Crystal & Space group & System & Theory & Remark & E$_{f}$ [eV atom⁻¹] \\
\hline
WBO$_{4}$ & I-4 & - & GGA-PBEsol & - & -1.9 \\
Au$_{2}$CuPbTe$_{4}$ & I-42m & - & OFR2 & - & -0.1 \\
NbRe2S4Se2 & P3m1 & - & BEEF-vdW & - & -0.4 \\
Na$_{2}$MnTeO$_{6}$ & R3 & ferromagnetic & vdW-DF-cx & doubtful: it includes the strain energy of another functional's geometry & -1.7 \\
ordered Cu$_{2}$ZnSi$_{0.5}$Ge$_{0.5}$O$_{2}$Te$_{2}$ & Amm2 & - & GGA-PBEsol & - & -0.5 \\
Pb$_{2}$MgSi$_{2}$O$_{7}$ & P-42$_{1}$m & - & SevenNet-0 (machine-learned potential) & - & -2.3 \\
FeCoAl & P3m1 & - & RPA@PBEsol & doubtful: it includes the strain energy of another functional's geometry & -0.3 \\
Cs$_{2}$K$_{2}$HfSe$_{4}$ & C222 & - & SCAN & - & -1.4 \\
HfZrSnS$_{6}$ & R-3 & - & r2SCAN+rVV10 & - & -1.4 \\
NbPd & P2/m & - & BEEF-vdW & doubtful: it includes the strain energy of another functional's geometry & -0.2 \\
La$_{3}$RhTe$_{2}$ & I4/mmm & - & HSE06 hybrid DFT & - & -1.5 \\
ZrSn$_{2}$ & P6$_{4}$22 & - & r2SCAN meta-GGA & - & -0.4 \\
K2SrPbGe2O7 & P3 & - & SevenNet-0 (machine-learned potential) & - & -1.9 \\
IrSeSO$_{8}$ & Cm & - & DFT-LDA & doubtful: it includes the strain energy of another functional's geometry & -1.0 \\
Al$_{5}$N$_{2}$As$_{2}$Sb & Cm & - & r2SCAN meta-GGA & - & -0.6 \\
WRhNiAg & P4mm & - & RPA@r2SCAN & doubtful: it includes the strain energy of another functional's geometry & 0.3 \\